First-principles data

- Mo$_2$W$_6$Cr intermetallic [Immm, #71]: PET-OMat-S (machine-learned potential) transverse speed of sound in a polycrystal 2.862 km/s, elastic Debye temperature 380.7 K
- barium cobalt platinum oxide (Ba$_2$CoPtO$_6$) [I4/mmm, #139], point defect W$_{Pt}$, on 1 of 4 sublattice sites: DFT (r2SCAN) (remark: not the ground state; doubtful: the run may have ended in a false, metastable or unconverged electronic or spin state) density of states within about 0.4 eV of the Fermi level 0.383 states/eV per atom, spin polarisation near the Fermi level -88.78 %, net spin moment of the cell 18 μB, largest spin moment on one atom 2.956 μB
- barium strontium indium oxide (BaSrIn$_4$O$_8$) [Pm, #6]: DFT (r2SCAN) volume 15 Å³ per atom
- Hf$_3$CSb [Cmcm, #63], point defect B$_{C}$, on 1 of 6 sublattice sites: DFT (r2SCAN) lattice constant a 3.541 Å, lattice constant b 11.45 Å, lattice constant c 8.930 Å, mean distance from the doped site to its 6 nearest neighbours 2.352 Å, change in volume per atom 0.711 %
- LuSBr [Pmmn, #59], point defect Cl$_{S}$, on 1 of 8 sublattice sites: rVV10 substitution energy 1.0 eV
- CaCdPH [P6$_3$mc, #186], point defect Lu$_{Ca}$, on 1 of 8 sublattice sites: hybrid DFT (HSE06) (remark: doubtful: it includes the strain energy of another functional's geometry) substitution energy 1.1 eV
- barium lanthanum antimonide (BaLa$_5$Sb$_6$) [C2/m, #12]: MACE-MPA-0 (machine-learned potential) bulk modulus 45 GPa
- InGaAl3P5 [No. 44], (1 0 0) slab, thickness t = 3.9 Å: DFT (r2SCAN) electron affinity 3.6 eV
- In$_5$Ga$_3$TeSe$_7$ [Pm, #6]: r²SCAN+D3(BJ) lattice constant a 6.877 Å, lattice constant b 3.951 Å, lattice constant c 16.80 Å
- SnGe$_2$SiSe$_8$ [P$\bar{4}$, #81], point defect Te$_{Se}$ (next to 1 Ge and 1 Si), on 1 of 16 sublattice sites: hybrid DFT (HSE06) theoretical widest gap near the Fermi level 2.481 eV, theoretical gap between filled and empty levels 2.481 eV
- La6Rh2CoPt [R3], Ag substituting for Rh (next to 1 Co and 6 La), 1 in 8: optB88-vdW density of states within about 0.4 eV of the Fermi level 0.763 states/eV per atom
- Zr$_8$C$_3$N$_5$ [Cm, #8], neutral point defect V$_{N}$ (site 4 of 5), vs. pure elements, 48 atoms/cell: DFT (r2SCAN) formation energy 3.3 eV
- TiMo [Pmmn]: DFT (PBEsol) density of states within about 0.2 eV of the Fermi level 0.975 states/eV per atom
- Ir$_2$Co$_3$ intermetallic [I4/mmm, #139], (110) surface plane, slab thickness = 7.5 Å: DFT (r2SCAN) theoretical band gap 0.0 eV
- ZrGeO4 [I41/a], Te substituting for Ge, 1 in 4: DFT (r2SCAN) (remark: doubtful) substitution energy 4.3 eV
- Mg$_3$Cd$_3$S$_2$Te$_4$ [P1, #1], neutral point defect V$_{Mg}$ (site 3 of 3), 36-atom supercell: hybrid DFT (HSE06) (remark: doubtful: the run may have ended in a false, metastable or unconverged electronic or spin state) theoretical widest gap near the Fermi level 1.578 eV, theoretical gap between filled and empty levels 0.265 eV